The (112̄0) facet of SbAs [#160] (8.1 Å film) was studied in AM05, where its ionisation energy equals 4.40 eV.
Zr on the Hf site (ZrHf) (site 2 of 4) in ordered HfS₀.₅Se₀.₅Te [#156] (1 in 12) was studied in PET-OMAD-S (machine-learned potential) (remark: doubtful: it includes the strain energy of another functional's geometry), where its ΔE_sub equals -0.17 eV.
Within WC, the (101̄0) facet of 2H-ZnS (13.1 Å film) is found to have a calculated band-gap energy of 2.49 eV. Measurements on bulk ZnS (2H, P63mc) find a band gap of 3.91 eV (2 K, gap at Gamma).
Within PBEsol+U, Ti on the vanadium site (Ti_V) in LiVF₃ [#161] (25% Ti) (remark: doubtful) is found to have a calculated largest gap near EF of 1.619 eV.
Within SevenNet-l3i5 (machine-learned potential), thortveitite-type Lu₂Si₂O₇ is found to have a formation energy per atom of -3.28 eV atom⁻¹.
CdAlGaS₄ [#82] was studied in PET-OMAD-S (machine-learned potential), where its B0 equals 41 GPa.
Within PET-MAD-S 1.6+D3(BJ) (machine-learned potential), the (11-20) surface of In2GaAlP4 [P3m1] (8.1 Å film) is found to have a γ_surf of 0.82 J m⁻².
Within PBEsol, the (100) facet of Ti₄MoN₅ [#12] (12.9 Å film) is found to have a density of states N(E) averaged over approximately EF ± 0.2 eV of 0.426 states/eV per atom.